formula & symmetry & case & theory & remark & result \\
\hline
M'-YTaO4 & P2/c & interstitial H & DD-RSH-CAM & - & (+/-) transition level above the valence band 5.00 eV; (+/-) transition level below the conduction band 1.93 eV \\
monoclinic FeCr$_{2}$Te$_{4}$ & C2/m & (100) surface plane, half a layer of Fe termination above 2 Te & DFT-r2SCAN & - & perpendicular relaxation of the outermost iron atoms away from the slab's central plane -0.52 Å \\
tetragonal PtGaCrO$_{6}$ & P4$_{2}$nm & (110) surface plane, 3 O termination above Pt$_{2}$Ga$_{2}$Cr$_{2}$O$_{6}$ & DFT-r2SCAN & - & surface energy σ 1.1 J m-2 \\
zinc-blende GaP & F-43m & Si on Ga's site next to Te on P's site & DFT-HSE06 & shallow levels aren't counted & highest stable q 2 e; lowest stable charge state 0 e \\
orthorhombic La$_{2}$TiO$_{5}$ & - & F incorporated on the O sublattice (F$_\text{O}$), 4c site (0.49, 0.25, 0.1), most favorable growth conditions for this defect & r²SCAN with HSE06 band edges & further charges may be stable & ΔH$_{f}$ (E$_{F}$ = E$_{VBM}$ + E$_{g}$/2) -1.09 eV \\
GaAs (gallium arsenide) & - & Zn incorporated on the Ga sublattice complexed with a vacancy on the As sublattice (Zn$_\text{Ga}$–V$_\text{As}$) & DFT-HSE06 & - & metastable (2+/+) double donor level above the valence band 0.51 eV; metastable (2+/+) double donor level below the conduction band 0.84 eV; metastable (+/0) donor level above the valence band 0.10 eV; metastable (+/0) donor level below the conduction band 1.25 eV; metastable (0/-) acceptor level above the valence band 1.13 eV; metastable (0/-) acceptor level below the conduction band 0.21 eV \\
monoclinic Zn$_{2}$P$_{2}$S$_{6}$ (zinc phosphorus trisulfide) & C2/m & - & r²SCAN+rVV10 with HSE06 band edges & - & p-type limit of E$_{F}$ − E$_{V}$ 0.37 eV; n-type doping limit (E$_{CBM}$ − E$_{F}$) 1.63 eV \\
Pd3Te2 & Cmcm & (001) surface, ending in half a plane of PdTe over Pd & DFT-r2SCAN & - & direction-averaged surface stress (tensile positive) 1.0 N/m \\
chalcopyrite AgGaSe2 & I-42d & Ga vacancy & DFT-HSE06 & further charges may be stable & (2+/+) double donor level above the valence band 0.17 eV; (2+/+) double donor level below the conduction band 1.26 eV; (+/-) transition level above the valence band 0.49 eV; (+/-) transition level below the conduction band 0.95 eV; (-/2-) double acceptor level above the valence band 0.51 eV; (-/2-) double acceptor level below the conduction band 0.93 eV \\
molybdenite (molybdenum disulfide) & P6$_{3}$/mmc & C incorporated on the S sublattice complexed with N incorporated on the S sublattice (C$_\text{S}$–N$_\text{S}$) & DFT-HSE06 & - & net spin magnetic moment m$_{s}$ at defect charge -1 0 μB \\
monoclinic CrRhTe$_{4}$ & P2/m & - & r²SCAN+rVV10 & - & shortest Rh–Te distance 2.65 Å; shortest Cr–Te distance 2.70 Å \\
monoclinic ZrO2 & P21/c & Sc on Zr's site next to Ta on Zr's site & DFT-HSE06 & - & (2+/+) double donor level above the valence band 0.29 eV; (2+/+) double donor level below the conduction band 4.92 eV; (+/0) donor level above the valence band 0.38 eV; (+/0) donor level below the conduction band 4.83 eV; (0/-) acceptor level above the valence band 4.77 eV; (0/-) acceptor level below the conduction band 0.44 eV \\